Simulation summary

With WC, we obtain for the (11-20) surface plane of rhombohedral CsTlO<sub>2</sub> (cesium thallium oxide) (R-3m) (thickness t = 7.1 Å) an ionization potential of 4.14 eV.